compound; symmetry; method; formation energy [eV/atom]
H6Rb2Sn; P-3m1; MACE-MPA-0 (machine-learned potential); -0.04